DFT results

Calculations on Au2CdSnS3Se in Cm (on the lattice of Ag2CdSnS3Se) with HSE yield a computed VBM–CBM gap of 0.95 eV. Calculations on triclinic CsRb3H4Se4 in P1, no. 1 (-2% uniaxial strain along [100]) with DD-RSH-CAM yield a computed VBM–CBM gap of 5.21 eV. Calculations on monoclinic yttrium aluminum selenide Y3AlSe2 in C2/m, no. 12 with r²SCAN yield a computed VBM–CBM gap of 0.00 eV. With HSE, we obtain for Ga2AlP2Sb in I-4m2 a computed VBM–CBM gap of 1.32 eV.